Compound, Space group, Method, Formation energy [eV atom⁻¹]
Y2PtSn, P21/m, r2SCAN, -1.12